DFT results

| Formula | Symmetry | Case | Method | Remark | Formation enthalpy [eV atom⁻¹] |
|---|---|---|---|---|---|
| Mg-Nb-Ir compound Mg3NbIr4 | #141 | - | r2SCAN | - | -0.56 |
| La-Ru-Ga-Zn compound La3RuGa2Zn3 | #189 | - | PET-OMat-S (machine-learned potential) | - | -0.42 |
| lithium calcium silver chloride LiCa2AgCl6 | #146 | - | PBEsol | - | -1.93 |
| PbKGeO3F | #187 | - | r2SCAN | - | -1.71 |
| copper iron aluminum oxide Cu2FeAlO4 | #162 | - | PBEsol | doubtful | -1.57 |
| Ag-Co-Au compound Ag2CoAu9 | #12 | - | optB86b-vdW | doubtful: it includes the strain energy of another functional's geometry | 0.05 |
| YbCu2 | Fd-3m | - | r²SCAN-L | - | -0.26 |
| vanadium molybdenum boride VMoB2 | #8 | - | r2SCAN | - | -0.72 |
| Bi2CuAuO2Se2 | #115 | - | PBEsol | - | -0.63 |
| Sr-Au-Sn-Pb compound Sr3Au2Sn3Pb | #2 | P1 order with 0% unlike pairs | HSE06 | doubtful: it includes the strain energy of another functional's geometry | -0.61 |
| LiBSe2 | #122 | - | PET-OMat-S (machine-learned potential) | - | -0.56 |
| Ga2K2O2TeS | #25 | - | r²SCAN+rVV10 | doubtful: it includes the strain energy of another functional's geometry | -1.25 |